| Formula | Space group | System | Functional | Result |
|---|---|---|---|---|
| Sc5In2N7 | C2/m | C2/m order with 48% unlike pairs | vdW-DF-cx | theoretical E$_g$ 0.94 eV |
| Ba$_4$ZrSn$_2$RuO$_{12}$ | #166 | - | HSEsol | theoretical E$_g$ 2.21 eV |
| intermetallic TaCuGa$_2$ | #123 | - | MS2 | density of electronic states g(E) within roughly 0.2 eV on either side of the Fermi level 0.220 states/eV per atom; average v$_F$ 7.627 10⁵ m/s |
| LaYO$_3$ (lanthanum yttrium oxide) | #187 | -1.6% biaxial strain in the (0001) plane | RS-DDH | theoretical E$_g$ 4.04 eV |